Q: What does GGA-PBEsol give for neutral Cu_Ni (next to 2 Cu and 10 Ni) in Ni8Cu (I4/mmm) (27-atom simulation cell, Ni-rich chemical potentials)?
A: The formation energy is -0.1 eV.

Task: estimate the MACE-MPA-0 (machine-learned potential) result for In_Ag (site 6 of 6) in Ag2Cu (P3m1) (sublattice concentration 1/24).
Answer: substitution energy -0.2 eV

Task: estimate the HSE03 result for C40 MoSi2.
Answer: calculated band gap 0.4 eV

Q: What does GGA-PBEsol give for Sn substituting for Mg in CaMg4Pd2 (P42/mnm) (1 in 16)?
A: The density of states within about 0.4 eV of the Fermi level is 0.409 states/eV per atom.

Task: estimate the HISS result for ZrAuIn(11-20) surface (P6_3mc) (9.1 Å thick film) (remark: doubtful: it includes the strain energy of another functional's geometry).
Answer: surface energy 1.7 J/m2

Q: What does TASK give for SrNiS2O (Cmcm)?
A: The density of states within about 0.4 eV of the Fermi level is 0.437 states/eV per atom.

Q: What does rev-vdW-DF2 give for an isolated sheet of ordered WS1.5Se0.5 (P2_1/m) (1-layer slab)?
A: The formation energy is -0.8 eV/atom.

Q: What does r²SCAN+D3(BJ) give for ZrW2O8 (P-3m1) (remark: doubtful: it relaxed to a cell whose proportions differ from the given one's by over 8%)?
A: The hole mass (harmonic mean over directions) is 3.061 m_e, the elastic constant C11 is 100.4 GPa, the elastic constant C12 is 97.65 GPa, the elastic constant C13 is 26.88 GPa, the elastic constant C33 is 12.97 GPa and the elastic constant C44 is -1.38 GPa.